Calculated properties

At the DFT-r2SCAN level, Na$_3$InO$_3$ (Pnma) shows a net spin moment of 0.0 Bohr magnetons per atom.

At the r²SCAN+U level, CoSc$_2$O$_4$ (P4$_1$22) (remark: the magnetic order is undecided) shows a net spin moment of 0.4 Bohr magnetons per atom.

At the r²SCAN+rVV10 level, Ta2PtSe7 (C2/m) shows a net spin moment of 0.0 Bohr magnetons per atom.

At the r²SCAN+rVV10 level, SrPbTe2 (P-3m1) shows a net spin moment of 0.0 Bohr magnetons per atom.

At the DFT-r2SCAN level, tantalum diarsenide (C2/m) shows a net spin moment of 0.0 Bohr magnetons per atom.

According to DFT-r2SCAN, Sc$_2$SnS$_4$ (Cmcm) has a net spin moment of 0.0 Bohr magnetons per atom.

According to DFT-r2SCAN, LaPd6Ga4 (P-6m2) has a net spin moment of 0.0 Bohr magnetons per atom.

According to DFT-r2SCAN, CsSc$_3$In$_2$Se$_6$ (P$\bar{1}$) has a net spin moment of 0.0 Bohr magnetons per atom.

At the DFT-r2SCAN level, PrB$_2$C$_2$ (P4/mbm) (remark: 4f moments left out) shows a net spin moment of 0.0 Bohr magnetons per atom.

According to DFT-PBEsol, Hf2TaWC4 (P63/mmc) has a net spin moment of 0.0 Bohr magnetons per atom.

According to DFT-r2SCAN, InB$_4$O$_6$ (R$\bar{3}$) has a net spin moment of 0.0 Bohr magnetons per atom.

According to DFT-r2SCAN, Ca$_3$In$_2$Si$_3$O$_{12}$ (Ia$\bar{3}$d) has a net spin moment of 0.0 Bohr magnetons per atom.

According to DFT-r2SCAN, W$_2$Co$_3$Ru$_3$ (P$\bar{6}$m2) has a net spin moment of 0.0 Bohr magnetons per atom.

According to DFT-r2SCAN, Ti$_2$FeNi$_{13}$Zn$_8$Ga$_2$Al$_4$ (Amm2) (remark: the magnetic order is undecided) has a net spin moment of 0.0 Bohr magnetons per atom.

According to r²SCAN+rVV10, LiGdHg$_2$Cd$_{12}$S$_{16}$ (Cm) (remark: the magnetic order is undecided) has a net spin moment of 0.2 Bohr magnetons per atom.

According to r²SCAN+rVV10, PbTiI$_6$ (P$\bar{3}$m1) has a net spin moment of 0.0 Bohr magnetons per atom.

According to DFT-r2SCAN, Zr4Fe6CoAl (P-3m1) has a net spin moment of 0.0 Bohr magnetons per atom.

According to DFT-r2SCAN, CsSc$_8$Al$_2$N$_3$Te$_2$ (P4/mmm) has a net spin moment of 0.0 Bohr magnetons per atom.

According to DFT-r2SCAN, Mg6CdMnGa8Al8O32 (No. 1) (remark: the magnetic order is undecided) has a net spin moment of 0.1 Bohr magnetons per atom.

According to DFT-r2SCAN, Ta$_4$ReN$_3$ (P$\bar{6}$m2) has a net spin moment of 0.0 Bohr magnetons per atom.

According to r²SCAN+rVV10, Li$_3$AlP$_2$ (Cmce) has a net spin moment of 0.0 Bohr magnetons per atom.

According to DFT-r2SCAN, zirconium diantimonide (I4/mcm) has a net spin moment of 0.0 Bohr magnetons per atom.

According to HSE06+D3, CsAl3Sb2Te2 (R3m) has a net spin moment of 0.0 Bohr magnetons per atom.

At the DFT-PBEsol level, Zr3Ru2Pb2 (I4/mmm) shows a net spin moment of 0.0 Bohr magnetons per atom.